SCAN run on hexagonal Ti2GeN in P63/mmc, No. 194 (remark: doubtful: it includes the strain energy of another functional's geometry) finished: energy of formation = -1.3 eV per atom
r2SCAN run on trigonal SrRh2O6 in P-31m, No. 162 finished: energy of formation = -1.4 eV per atom
r2SCAN run on orthorhombic Sc4AlAs3Se3 in Pmm2, No. 25 finished: energy of formation = -1.2 eV per atom
LDA run on tetragonal vanadium mononitride in I41md, No. 109 (remark: doubtful: it includes the strain energy of another functional's geometry) finished: energy of formation = -1.6 eV per atom [measured: VN (cubic, Fm-3m): formation enthalpy = -217 kJ/mol]